Calculated properties

TiHSeBr (space group R3m) | r2SCAN+rVV10 | energy above hull: 26 meV/atom | cohesive energy: 3.90 eV/atom | density: 5.13 g/cm³
TaFe2Ni (space group P4/mmm) | r²SCAN | magnetisation: 0.67 T | spin polarisation at Fermi level: -92 %
K3Ce3ThSe8 (space group R-3m) | r2SCAN+rVV10 | electron density of states mass: 12 m_e | effective density of conduction states at 300 K: 1e+21 per cm³ | distance to the next conduction band of its spin: 0.00 eV | distance to the conduction bottom of the other spin: 0.04 eV | hole density of states mass: 20 m_e | effective density of valence states at 300 K: 2.3e+21 per cm³
orthorhombic Ca$_{3}$Al$_{2}$N$_{4}$ (space group Pnna) | r2SCAN with spin–orbit coupling | valence spin splitting: 0.00 meV | valence spin splitting coefficient α: 0.00 eV Å | conduction spin splitting: 0.00 meV | conduction spin splitting coefficient α: 0.00 eV Å